DFT results

Cd2HfSnO6 [#12] by LDA → electron band mass 0.26 m_0
YLuAl2O6 [#164], +1.6% biaxial strain parallel to (10-10) by mBJ → electron band mass 0.46 m_0
K4ZnP2 [#166], [0001]–[1-100] shear strain: +4.5% by PBE → electron band mass 0.27 m_0
LiLaSb2O7 [#119] by PBEsol (remark: doubtful: the gap is so narrow that the bands may be inverted) → electron band mass 0.22 m_0